r2SCAN+rVV10 gives Rb2KBiBr6 in P21/c a mean Bader basin volume (Rb) of 29.5 Å³, a mean Bader basin volume (K) of 21.2 Å³, a mean Bader basin volume (Bi) of 21.7 Å³ and a mean Bader basin volume (Br) of 44.3 Å³.

r²SCAN predicts that (NH4)3Ga2(PO4)3 in C2/c has a gap slope with pressure of 76.2 meV/GPa, a calculated gap slope with log volume of -4.96 eV, a calculated least direct gap slope with log volume of -4.96 eV and a hydrostatic bulk modulus of 65.1 GPa.

r²SCAN gives Y3GaO in Pm-3m a mean Bader charge (Y) of 1.31 e, a mean Bader charge (Ga) of -2.30 e and a mean Bader charge (O) of -1.62 e.

r²SCAN gives W4V5Nb2 in P-1 a calculated band gap with spin-orbit coupling of 0.00 eV.